Simulation summary

Co-doped Σ7 (321)[-111] symmetric tilt grain boundary of fcc Rh, substituting for Rh, 1.23 solute atoms per nm²
functional: r2SCAN
shortest Co-Rh distance: 2.41 Å
Bader charge of the Co solute: 0.41 e
expansion normal to the boundary, relative to the clean one: -0.04 Å
magnetic moment of the Co solute: 2.11 μB